Simulation summary

compound	symmetry	method	atomic volume [Å3/atom]
ordered TiGa1.5Al1.5	Pmmm, No. 47	DFT (r2SCAN)	15